Calculated properties

| Crystal | Space group | Functional | Bulk modulus [GPa] |
|---|---|---|---|
| BeAg₂SiTe₄ | No. 82 | r2SCAN+rVV10 | 53 |
| Zn4V2O9 | P-3c1 | DFT-r2SCAN | 173 |
| Sc₄Pd₃Ge (scandium palladium germanide) | No. 166 | DFT-r2SCAN | 112 |
| Li₂SrNb₂O₇ (lithium strontium niobium oxide) | No. 139 | DFT-r2SCAN | 115 |
| Sc₆SiTe₅ | No. 12 | DFT-r2SCAN | 60 |
| Ti3W | Fm-3m | DFT-r2SCAN | 153 |
| K₂PbO₂ (potassium lead oxide) | No. 2 | DFT-r2SCAN | 24 |
| NbCo₂B₂ (niobium cobalt boride) | No. 36 | DFT-r2SCAN | 274 |